When a Ga atom (neighbours O at 1.85, 1.85, 1.90 and 1.90 Å; nearest metal Zn at 2.87 Å; 2.46 Å from the defect) at interstitial H (charge +1; as a hydroxyl; nearest metals Zn at 2.3 Å, Zn at 2.4 Å, Ga at 2.5 Å, Ga at 2.8 Å and In at 3.2 Å) in a-InGaZnO₄ (cooling rate 270 K/ps) is calculated with LAK ΔSCF on r2SCAN geometries (remark: not checked against measurements; a learned potential made the glass; without the cell's charged background, about 0.2 eV higher per unit of positive charge), the Ga 2p core-level shift (CLS) from the mean Ga binding energy in the pristine film is 0.66 eV.